Computed values

Compound; Space group; System; Functional; Result; experiment
In3Te4; R-3m; -; r2SCAN+rVV10; "lattice constant a 4.271 Å; lattice constant c 41.21 Å"; a = 4.27, c = 40.9 Å (hR7)
Zr₃Ir₂NiZnAl₂; Cm, #8; Ti_Zr (site 1 of 2), 1/9 substitution; r²SCAN; "lattice constant a 7.162 Å; lattice constant b 12.19 Å; lattice constant c 3.398 Å; mean distance from the doped site to its 11 nearest neighbours 2.859 Å; change in volume per atom -1.288 %"; -
CaB₂F₈; C2/m, #12; -; r2SCAN+rVV10; "lattice constant a 9.717 Å; lattice constant b 5.611 Å; lattice constant c 4.660 Å; density 2.793 g/cm³; mean distance to the nearest neighbour 1.477 Å; mean distance from Ca to its 6 nearest neighbours 2.257 Å"; -
Si₂S₃Se; Cm, #8; O_S (site 1 of 3), with 6.67% oxygen; HSE06+D3; "lattice constant a 11.82 Å; lattice constant b 5.553 Å; lattice constant c 5.623 Å; mean distance from the doped site to its 2 nearest neighbours 1.661 Å; change in volume per atom -0.513 %"; -